Ti substituting for Si at the (114)[1-10] symmetric tilt grain boundary in C11b WSi2, one solute atom per 0.82 nm²; r²SCAN (remark: not checked against measurements); segregation energy at the most stable site, relative to a substitutional site in bulk WSi2 (negative = favorable segregation) -1.48 eV